Simulation summary

Formula & Space group & System & Theory & Remark & Result \\
\hline
InGaAsSb & R3m & (11-20) surface, 8.8 Å film & LDA & doubtful: it includes the strain energy of another functional's geometry & γ$_{surf}$ 0.64 J/m2 \\
tetragonal barium metaplumbate (100) & - & thickness t = 9.0 Å & PBE+D3 & - & electron affinity χ 5.68 eV \\